compound & space group & system & theory & remark & specific surface energy [J m⁻²] \\
\hline
Mn₆PtRh(113) & No. 123 & - & r2SCAN & - & 1.83 \\
Cd₇Te₈Zn(210) & No. 216 & - & r2SCAN+rVV10 & - & 0.57 \\
Cu₃Mn(111) & No. 221 & - & r2SCAN & - & 1.45 \\
CdCu₂S₃SiTe(230) & No. 31 & - & r2SCAN & - & 0.32 \\
C15 Mo₂Zr(331) & No. 227 & - & r2SCAN & - & 2.87 \\
SrAlSiN3 & P21 & (001) surface & r2SCAN & - & 1.45 \\
Ga₂SeSi(102) & No. 122 & - & r2SCAN+rVV10 & - & 0.91 \\
lanthanum monogermanide (LaGe) & No. 63 & (150)-oriented surface & r2SCAN & - & 0.95 \\
spinel cadmium aluminum oxide(311) & - & - & r2SCAN & - & 1.37 \\
chalcopyrite cadmium tin diarsenide(103) & No. 122 & - & r2SCAN & - & 0.60 \\
Ti2Ni & I4/mmm & (102) surface, no spin & r2SCAN & - & 2.20 \\
double perovskite La₂LiMoO₆(102̄) & - & - & r2SCAN & - & 0.93 \\
Mn5Al & Cmmm & (130) surface & r2SCAN & - & 1.91 \\
Ta4NiGa & P4/mcc & (201) surface, no spin & r2SCAN & - & 2.88 \\
CuGaSTe(111̄) & No. 9 & - & r2SCAN+rVV10 & - & 0.57 \\
O₄SeTe(010) & No. 46 & - & r2SCAN & - & 0.42 \\
Co₄Fe₅Ge(510) & No. 12 & - & r2SCAN & - & 2.40 \\
AlLiNi₃O₅(101) & No. 8 & - & r2SCAN+U & - & 1.15 \\
As₇In₈P(100) & No. 216 & - & r2SCAN & - & 0.77 \\
Cd₅S₄Te(100) & No. 119 & - & r2SCAN+rVV10 & - & 0.51 \\
GeSb₄Se₄(0001) & No. 164 & - & r2SCAN+rVV10 & - & 0.18 \\
CoNb₄Si(111) & No. 124 & spin polarization neglected & r2SCAN & - & 2.69 \\
B27 iron monoboride(211) & - & - & r2SCAN & - & 2.41 \\
beta-Ti3Au & Pm-3n & (100) surface & PBEsol & - & 2.28 \\
brownmillerite In₂O₅Sr₂(010) & No. 46 & - & r2SCAN & may be polar & 1.63 \\
Ti5Ga4 & P63/mcm & (0001) surface & r2SCAN & - & 1.83 \\
Th3AsN3 & R3m & (11-20) surface & r2SCAN & - & 1.22 \\
AlHfPd(311) & No. 38 & - & r2SCAN & - & 1.96 \\
Li4MgGe & P6/mmm & (0001) surface & r2SCAN & - & 0.78 \\
BaPd2InSn & P4/nmm & (104) surface & r2SCAN & - & 0.77 \\
Lu6Ge4O17 & P2/c & (10-1) surface & r2SCAN & - & 1.30 \\
G-phase Co₁₆Hf₆Si₇(311) & - & - & r2SCAN & - & 2.75 \\